First-principles data

r²SCAN gives AlScCa<sub>3</sub>Sb<sub>4</sub> (Pbam, no. 55) a density of 4.26 g/cm³, an energy above competing phases of 110 meV/atom and a cohesive energy of 3.61 eV/atom.

r²SCAN gives Be<sub>2</sub>W<sub>2</sub>C<sub>3</sub> (P6<sub>3</sub>/mmc, no. 194) a density of 11.46 g/cm³, an energy above competing phases of 11 meV/atom, a cohesive energy of 6.84 eV/atom and a states at Fermi level of 0.07 per eV per atom.